First-principles data

1. MgGa2SiN4 in #121: HSE06 electron complexity factor (HSE06) 1, smallest principal electron effective mass (HSE06) 0.28 m0, HSE06 electron effective mass along the heaviest direction 0.35 m0, minimum same-k energy spacing from the lowest conduction band to the next near the conduction band minimum in HSE06 0.40 eV, assured Nv*K* for electrons (HSE06) 1, assured electron density-of-states effective mass (HSE06) 0.30 m0
2. Pd4AgAl in C2/m: r2SCAN shear modulus μ 43 GPa, Young's modulus 118 GPa